DFT results

r²SCAN+rVV10 run on Bi2Sn2S5 (P-3m1, no. 164) finished: E(VB) − E(VB−1) = 0.58 eV
r2SCAN run on Sr2MnIr4Ge3 (P-4m2, no. 115) finished: distance between the nearest iridium and germanium atoms = 2.49 Å, distance between the nearest manganese and iridium atoms = 2.52 Å, distance between the nearest strontium and iridium atoms = 3.25 Å
r2SCAN run on ScPdPtZn (I-4m2, no. 119) finished: atomic volume = 16 Å³/atom
HSE06 run on Sn7Te10 (R-3m, no. 166) finished: calculated Eg (with SOC) = 0.00 eV
r²SCAN+U run on Tl2CdNiF6 (Fm-3m, no. 225) finished: average electron effective mass = 0.64 m_e
r²SCAN shifted to the HSE06 gap run on TlGaF4 (C2/c, no. 15) finished: n(589 nm) for E ⊥ bc = 1.71, index of refraction along b at a wavelength of 589 nm = 1.76, nc(589 nm) = 1.76
r²SCAN shifted to the HSE06 gap run on AgMg2InS4 (I-42m, no. 121) finished: energy at which direct absorption first reaches 1 per micrometre = 2.85 eV, calculated onset energy in excess of the band gap Eg = 0.03 eV, energy at which direct absorption first reaches 10 per micrometre = 3.90 eV, linear absorption coefficient (direct transitions, 589 nm) = 0.00 per μm, theoretical maximum power conversion efficiency of a 0.5 μm thick solar cell from direct absorption = 6.2 %
r²SCAN+U run on WO2 (P4_2/mnm, no. 136) finished: g(EF) = 0.051 per eV per atom
r2SCAN run on AgRhGeS4 (Imma, no. 74) finished: bulk modulus B = 96 GPa
r²SCAN+rVV10 run on Rb3Ce3PuS8 (R-3m) finished: distance between the nearest plutonium and sulfur atoms = 2.77 Å, distance between the nearest cerium and sulfur atoms = 2.83 Å, distance between the nearest rubidium and sulfur atoms = 3.34 Å
HSE06 run on CaCeY2N4 (P2/m, no. 10) finished: calculated Eg^dir = 1.26 eV, calculated Eg (with SOC) = 1.23 eV
r2SCAN run on LaScAgZn (F-43m, no. 216) finished: g(EF) = 0.77 per eV per atom